crystal; space group; system; method; remark; result
a-In-Ga-O (cation ratio In:Ga = 3:1); -; "O atom (bonded to 4 In; 3.76 Å from the defect) at interstitial H (charge -1; as H on metal; nearest metals In at 1.7 Å, Ga at 2.3 Å, In at 3.0 Å, Ga at 3.2 Å and Ga at 3.2 Å)"; r2SCAN; "such values missed their lab check; a learned potential made the glass; the structure isn't a minimum in HSE06; usually not the lowest form at this charge; includes a lasting rearrangement of the glass"; "¹⁷O quadrupolar coupling constant C_Q -1.52 MHz; EFG asymmetry parameter η 0.75"
rock salt AlN with Zn on 8.33% of the cation sites and O on 8.33% of the anion sites; -; stress-free, one quasi-random Al44Zn4N44O4 cell; r2SCAN; not checked against measurements; lattice parameter a 4.061 Å
decomposition of surface-bound CHC(O)O to surface-bound CC(O)O and hydrogen adatom on Ir(211); -; -; harmonic transition-state theory on r²SCAN+rVV10//rev-vdW-DF2; "the same calculation in rev-vdW-DF2 missed its lab check on barriers; the saddle has no imaginary mode on a rigid slab; the saddle is mainly another motion than the bond's breaking"; "log10 k_f(200 °C) in s⁻¹ 3.2; log10 k_f(300 °C) in s⁻¹ 4.9; log10 k_f(400 °C) in s⁻¹ 6.2; log₁₀(k_−1/s⁻¹), reverse step, per site with θ = 1 for each reacting adsorbate, T = 300 °C -1.2"
bare monoclinic-phase ZrO2 (-111) substrate; -; "surface Zr atom (bonded to 5 O, and to F of the adsorbate; 1.4 Å below the adsorbate-free surface's top heavy atom) beside reacted XeF2 (split into Xe (on Zr) and 2 × F (on Zr)), areal coverage of 0.75 per square nanometer"; PBEsol ΔSCF on r²SCAN+rVV10 geometries; "its lab check passed, but had no case like this; other products may be lower; less sure for a transition metal in a compound"; Zr 3d5/2 BE shift from the substrate signal 0.09 eV
hafnium zirconate; P21, no. 4; tungsten-on-zirconium substitution, atomically ordered alloy; r²SCAN with HSE06 band edges; "spin-orbit coupling matters here, and is left out; less sure for a partly filled d or f shell; the host's gap may be too narrow"; "(+2/+1) double donor level above the valence band 3.05 eV; (+2/+1) double donor level below the conduction band 2.66 eV; (+1/0) donor level above the valence band 3.34 eV; (+1/0) donor level below the conduction band 2.36 eV; (0/-2) transition level above the valence band 4.82 eV; (0/-2) transition level below the conduction band 0.89 eV"
polar orthorhombic (Pca21) Hf0.5Zr0.5O2 with La on 6.25% of the cation sites and compensating vacancies on 1.56% of the O sites; -; (111) film at +3% biaxial strain, one quasi-random Hf15Zr15La2O63 cell, uniform polarization reversal with oxygen crossing the cation planes, through Pbcm; LDA; not checked against measurements; "polarization reversal barrier 152.9 meV per formula unit; E_reversed − E_initial (dopants fixed in place) -5.2 meV per formula unit; spontaneous polarisation along c, taken as half the switched charge 72.7 μC cm⁻²"
COH adsorbed on Al-terminated Al3Ta(110); -; -; r²SCAN+rVV10//rev-vdW-DF2; the same calculation in rev-vdW-DF2 missed its lab check; E_form (ref. CH4(g), H2O(g), H2(g)) 2.70 eV
LaPdPb; P-62m, no. 189; r2SCAN-relaxed structure; PBEsol + Boltzmann transport with a constant mean free path; "the same calculation in r2SCAN missed its lab check; so anisotropic that a polycrystal's value can lie far from the mean"; "ordinary low-field Hall coefficient R_H for B ∥ a at 295 K (negative for electrons) 4.48 ×10⁻¹⁰ m³/C; low-field ordinary R_H (295 K, H ∥ c) -20.8 ×10⁻¹⁰ m³/C; directionally averaged low-field Hall coefficient R_0 at T = 295 K -3.94 ×10⁻¹⁰ m³/C"
the third transition state in the aqueous cleavage of the Si-N bond of Si(NH2)(OH)2-N(SiH3)2 (a cluster model of silicon nitride) by H3PO4; -; "3 further explicit waters, etchant at 1 mol/L, associative path; at this point: Si-N breaks"; ωB97M-V/SMD//B3LYP-D4; -; "WBI(Si–N_leaving) 0.19; IAO charge on the central Si atom 1.89 e; partial charge on the leaving nitrogen from intrinsic atomic orbital analysis -1.14 e"
elemental silicon-I; -; chlorine interstitial next to antimony at a substitutional site, N↑ − N↓ equivalent to 0 μB at q = +2 and 1 μB at q = +1; HSE06 + one-dimensional multiphonon theory; "one charge is never the lowest (negative U); the pair isn't bound at some charges; from an extrapolated curve; such values missed their lab check badly, and real capture can be far faster"; "hole capture cross-section σ_p at 300 K via direct multiphonon emission, defect charge q = +1 before capture 2.1e-18 cm²; hole capture cross-section σ_p at 150 K via direct multiphonon emission, defect charge q = +1 before capture 1e-19 cm²; hole capture cross-section σ_p at 450 K via direct multiphonon emission, defect charge q = +1 before capture 7.8e-18 cm²; C_p (300 K, direct multiphonon capture, defect charge q = +1 before capture) 3.3e-11 cm³/s; E_a of the hole-capture cross-section σ_p(T) around 300 K (initial charge state q = +1) 0.10 eV"
oxidative addition reaction IrH(CO)3 + NH3 → IrH2(NH2)(CO)3 in the gas phase; -; -; transition-state theory with Eckart tunneling on r²SCAN-D4//ωB97X-D3(BJ); "the same calculation in ωB97M-V missed its lab check on rates; may be far slower at low pressure"; "log10 of the bimolecular rate constant in cm³/(molecule·s) at 100 °C (high-pressure limit) -29.0; log10 of the bimolecular rate constant in cm³/(molecule·s) at 200 °C (high-pressure limit) -25.8; log10 of the bimolecular rate constant in cm³/(molecule·s) at 300 °C (high-pressure limit) -23.6; log10 of the bimolecular rate constant in cm³/(molecule·s) at 400 °C (high-pressure limit) -22.0"
amorphous In-Ga-Zn oxide (In:Ga:Zn = 1:3:6); -; 84 O atoms, defect-free, quenched sample 2; r2SCAN; "not checked against measurements; a learned potential made the glass"; "mean deviation of the initial-state 1s binding energy from the all-oxygen average for the 9 oxygen atoms bonded to 1 In, 1 Ga and 2 Zn 0.19 eV; initial-state O 1s BE shift vs. the overall O mean, averaged over the 3 atoms with 1 In and 2 Zn nearest neighbors -0.25 eV; initial-state O 1s BE shift vs. the overall O mean, averaged over the 5 atoms with 1 In and 3 Zn nearest neighbors -0.03 eV; mean initial-state O 1s BE shift of the 5 atoms with 4 Zn nearest neighbors (vs. the overall O mean) -0.16 eV"
gas-phase reaction SnMe3I → SnMe3 + I; -; -; r²SCAN-D4//PBE0-D3(BJ); -; bond-breaking enthalpy at 298 K 287.9 kJ mol⁻¹
reaction Ir(EtCp)(cod)* → Ir(cyclo[CH2CH2CHCHCH2CHCHCH])(EtCp)* + H* on Al/Ir-terminated IrAl(110); -; cod: 1,5-cyclooctadiene; rev-vdW-DF2; this method missed its lab check; "activation barrier relative to the adsorbed reactant 0.48 eV; transition-state energy referenced to the vapour-phase reactant -0.49 eV"
gas-phase dissociative ionization e⁻ + GaH2(OtBu) → GaH(OtBu) + H⁺ + 2 e⁻; -; -; PBE0-D3(BJ)//ωB97X-D3(BJ); not checked against measurements; E_th (thermochemical, 0 K) 16.82 eV
amorphous TiO2 with 4.1 OH/nm²; -; "reaction O-[C3H9Si]* + Ti(NMe2)4 → O-Ti(NMe2)3* + [C3H9Si]NMe2 (Ti(NMe2)4 = tetrakis(dimethylamido)titanium) at a full inhibitor layer of (dimethylamino)trimethylsilane (bound by SiMe3(NMe2) + H* → SiC3H9* + C2H7N; 3.4 per nm²), less one molecule per cell,, lateral cell area: 1.46 nm²"; r²SCAN+rVV10; one patch of a glass that a learned potential made; "net Bader charge of the reacting O atom at the TS -1.38 e; net Bader charge of the reacting Si atom at the TS 2.98 e; net Bader charge of the reacting Ti atom at the TS 2.11 e; net Bader charge of the reacting N atom at the TS -1.33 e"
reaction Cu(iPr-amd)* + H* → Cu* + HiPr-amd* on Al-terminated θ-CuAl2(001); -; HiPr-amd: N,N'-diisopropylacetamidine, iPr-amd: N,N'-diisopropylacetamidinate; harmonic transition-state theory on optB88-vdW//rev-vdW-DF2; "the same calculation in rev-vdW-DF2 missed its lab check on barriers; the surface itself rearranges; the saddle is only one stage's, and another may be higher; DFT didn't follow the whole path"; log₁₀(k_−1/s⁻¹), reverse step, per site with θ = 1 for each reacting adsorbate, T = 300 °C 3.6
Mg on the Si site at the (110) twin boundary in MnP-type NiSi; -; 1.47 at/nm² of solute; r2SCAN; not checked against measurements; E_seg at the most stable site vs. the same site type in bulk NiSi (negative if bound) -0.41 eV
gas-phase ligand-exchange intermediate (reactants MoF6 + AlCl3, products MoClF5 + AlCl2F); -; in the singlet state, with the new bonds and those yet to be cleaved; PBE0-D3(BJ)//ωB97X-D3(BJ); not checked against measurements; ΔH(298 K) relative to separated reactants -38.2 kJ mol⁻¹
amorphous SiO2 with 4.1 OH/nm²; -; "bis(ethylcyclopentadienyl)ruthenium adsorbed on a full inhibitor layer of methanesulfonic acid (bound by MeSO3H + OH* → CH3SO3* + H2O; 3.4 per nm²), less one molecule per cell,, A = 1.45 nm², P = 10 Pa"; transition-state theory on HSE06-D3(BJ)//r²SCAN+rVV10; "not checked against measurements; one patch of a glass that a learned potential made; the slab has a lower form; with estimated vibrations"; log10(equilibrium coverage) of the molecularly adsorbed species at 250 °C, as a fraction of sites and with reactions neglected -6.0
SiHI_ads → SiI_ads + H_ads on silicon-terminated NbSi2(10-12); -; -; r²SCAN+rVV10//rev-vdW-DF2; "not checked against measurements; a pose with a barely broken bond is lower"; reaction energy E_rxn, non-interacting separate adsorbates -0.53 eV
clean (0001) surface of ruthenium; -; "(tert-butylimido)tris(dimethylamido)tantalum adsorbed on a full inhibitor layer of aniline (bound by aniline → C6H6N* + ½ H2; 1.9 per nm²), less one molecule per cell,, lateral cell area: 1.57 nm²"; optB88-vdW//r²SCAN+rVV10; not checked against measurements; energy of molecular adsorption, with negative values meaning bound -2.29 eV
W(NtBu)2(NMe2)2 adsorbed on TiN(111), with a full layer of O in the places of the next N; -; intact molecule, surface coverage 0.68 nm^-2; rev-vdW-DF2; "an idealized termination; a bond of the surface opens"; shortest interfacial N-Ti bond, adsorbate N to substrate Ti 2.08 Å
Cl substituting for Co at the coincidence interface of Si-terminated CoSi2(111) with Ta-terminated WC-type TaN(0001); -; most open Co site substituted (one solute per 0.86 nm²), 7:12 commensurate cells, misorientation 10.9°, TaN strains -2.2% and -2.2%; r2SCAN; "not checked against measurements; an idealized interface, with no sites tried inside the TaN"; segregation energy relative to a substitutional site in bulk CoSi2 (negative = favorable segregation) -0.36 eV
gas-phase ion-pair formation e⁻ + GaH3(NCMe) → GaH3⁻ + MeCN⁺ + e⁻; -; NCMe: acetonitrile; r²SCAN-D4//ωB97X-D3(BJ); not checked against measurements; E_th (thermochemical, 0 K) 11.87 eV
zincite (zinc monoxide); -; oxygen vacancy next to a nitrogen-on-oxygen substitution, 0 charge state, S = 1/2, symmetry close to Cs; r²SCAN on HSE06 geometries; this charge is never the stable one; "sum of N atomic spin populations 0.08 electrons; sum of O atomic spin populations 0.33 electrons; sum of Zn atomic spin populations 0.59 electrons"
silicon dangling bond with back bonds to two oxygen atoms and one silicon atom near the interface of SiO2 with Si0.75Ge0.25(110) strained to match the silicon lattice; -; 1.4 Å into the amorphous SiO2 from interface 1, total charge 0, reaction: Si-H → bare Si + H in a nearby bond; RPBE; "one path at one site in one model; the bonds that change differ from those named; the same calculation in HSE06 missed its lab check"; total-energy change from initial to final state 2.32 eV
B1 magnesium monoxide; -; rhodium-on-magnesium substitution; r²SCAN with HSE06 band edges; "less sure for a partly filled d or f shell; a charge may not be stable; an unsure finite-size correction; the carriers may be the host's own; the host's gap may be too narrow"; "(+3/+2) triple donor level above the valence band 0.10 eV; (+3/+2) triple donor level below the conduction band 6.44 eV"
niobium trialuminide; I4/mmm, no. 139; interstitial fluorine (F_{i}) diffusion; PBEsol on rescaled r²SCAN geometries; "not checked against measurements; a lower path may have been missed; the barrier differs much at the rougher settings that chose the path"; "energy barrier to diffusion parallel to the (001) plane uncorrected for zero-point vibrations 0.38 eV; E_m in the (001) plane (incl. r2SCAN ZPE) 0.36 eV"
wurtzite GaN; P63mc; interstitial Ti, charge +3, spin 1/2, about Cs symmetry, nucleus: Ga with 4 N at 1.83 to 2.21 Å, 1 Ti at 2.46 Å and 3 Ga at 2.63 to 2.72 Å, 2.46 Å from the atom with the most spin; PBEsol on HSE06 geometries; the isotropic part lacks core polarization; "⁶⁹Ga isotropic hyperfine coupling 57.1 MHz; Ga-69 dipolar hyperfine constant A_dip (A∥ = A_iso + 2A_dip) 17.9 MHz"
the reaction Al(CH3)3Br* + TiBr3* → Al(CH3)2Br* + Ti(CH3)Br3* on Al-terminated Al3Ti(110); -; -; harmonic transition-state theory on optB88-vdW//rev-vdW-DF2; "the same calculation in rev-vdW-DF2 missed its lab check on barriers; the program warned about an electronic state; close to its periodic image, so may depend on the cell's size; the saddle is only one stage's, and another may be higher; DFT didn't follow the whole path"; "log10 of the forward reaction rate per site in s⁻¹ at unit coverages and 200 °C 10.0; log10 of the forward reaction rate per site in s⁻¹ at unit coverages and 300 °C 10.3; log10 of the forward reaction rate per site in s⁻¹ at unit coverages and 400 °C 10.5"
shorted BaTiO3-based FeCAP (P4mm phase, (001) orientation) with Ir(001) electrodes; -; 17 cation planes thick, ending in TiO2, fcc Ir strained to fit the film, abrupt single-domain model, planes counted from the interface that the polarization points away from; r²SCAN+rVV10; not checked against measurements; "layer-averaged cation Bader charge (cation layer 7) 2.30 e; layer-averaged cation Bader charge (cation layer 8) 1.56 e; layer-averaged cation Bader charge (cation layer 9) 2.30 e; layer-averaged cation Bader charge (cation layer 10) 1.56 e; layer-averaged cation Bader charge (cation layer 11) 2.30 e; layer-averaged cation Bader charge (cation layer 12) 1.56 e"